DFT results

Q: What does PET-OMat-S+D3(BJ) (machine-learned potential) give for InGa4As4P in I-4?
A: The V/N is 23.3 Å^3/atom.

Q: What does PBE give for OsRu in C2/m?
A: The V/N is 14.0 Å^3/atom.

Task: estimate the rev-vdW-DF2 result for As$_3$P in R$\bar{3}$m.
Answer: V/N 20.9 Å^3/atom

Q: What does r2SCAN give for Ga$_2$In$_2$P$_3$As in Cm?
A: The V/N is 23.5 Å^3/atom.

Q: What does PBE give for Si$_4$Ge$_3$C in P$\bar{4}$3m?
A: The V/N is 18.4 Å^3/atom.

Q: What does vdW-DF2 give for InAuPdPt in Pmm2 (remark: doubtful: it relaxed to a cell whose proportions differ from the given one's by over 8%)?
A: The V/N is 19.5 Å^3/atom.

Task: estimate the rigid-ion Morse (force field) result for ZnMg$_2$O$_3$ in Cmc2$_1$.
Answer: V/N 11.9 Å^3/atom

Q: What does PBEsol give for Cd2Al4S7O in R3m?
A: The V/N is 17.9 Å^3/atom.

Task: estimate the PBE result for GeSc$_2$Te$_4$ in I$\bar{4}$m2.
Answer: V/N 29.2 Å^3/atom

Q: What does PBE give for AlIn$_3$P$_2$As$_2$ in Pm?
A: The V/N is 26.4 Å^3/atom.

Q: What does PBEsol give for Fe$_2$PbS$_3$ in Cmcm?
A: The V/N is 17.5 Å^3/atom.

Q: What does PET-MAD-S 1.6 (machine-learned potential) give for Al$_2$Ga$_2$Sb$_3$As in R3m?
A: The V/N is 27.5 Å^3/atom.